Computed values

An O atom (bonded to 1 In, 1 Ga and 1 Zn; 3.60 Å from the defect) at an O vacancy (charge +2; the missing O was bonded to 1 In and 2 Zn; nearest metals Zn at 2.2 Å, In at 2.4 Å, Zn at 3.0 Å, Ga at 3.1 Å and Ga at 3.2 Å) in amorphous InGaZnO4 of low density (5.24 g/cm³) was studied in LAK on r2SCAN geometries (remark: such values missed their lab check; a learned potential made the glass), where its electric quadrupole coupling constant C_Q of the O-17 nucleus equals 3.94 MHz.